{"compound": "AlBr2_ad → AlBr_ad + Br_ad on Al-terminated γ-TiAl (110)", "method": "RPBE//rev-vdW-DF2", "transition-state energy relative to the adsorbed reactant [eV]": 0.29}
{"compound": "the gas-phase reaction SiMe3Cl + NH3 → SiMe2Cl(NH2) + CH4", "method": "ωB97M(2)//PBE0-D3(BJ)", "remark": "not checked against measurements; the barrier from the reactants' complex may be much higher", "enthalpy of activation at 298 K (one step, relative to separated reactants) [kJ mol⁻¹]": 233.2}
{"compound": "Ge", "system": "vanadium at an interstitial site, ground-state configuration along the migration path", "method": "DFT (PBEsol)", "remark": "the same calculation in r2SCAN missed its lab check", "triply degenerate eigenvalue of the elastic dipole tensor (q = +2, EF = Ev, > 0 for dilatation of the crystal) [eV]": 5.0}
{"compound": "amorphous In-Ga oxide (In:Ga = 3:1)", "system": "O atom (bonded to 3 In; 3.26 Å from the defect) at an O vacancy holding one H (charge +1; as H on metal; the missing O was bonded to 1 In and 2 Ga; nearest metals Ga at 2.1 Å, In at 2.3 Å, Ga at 2.7 Å, Ga at 3.3 Å and In at 3.5 Å)", "method": "LAK on r2SCAN geometries", "remark": "such values missed their lab check; a learned potential made the glass", "¹⁷O quadrupole coupling C_Q (eQV_zz/h) [MHz]": 5.45}